{"formula": "Nb4SiTe4", "sg": "Pbam", "case": "isolated sheet, N = 2 layers", "xc": "r2SCAN", "computed band gap [eV]": 0.0}
{"formula": "Ga2InSc3N6", "sg": "P2/m", "xc": "PBEsol", "computed band gap [eV]": 1.2}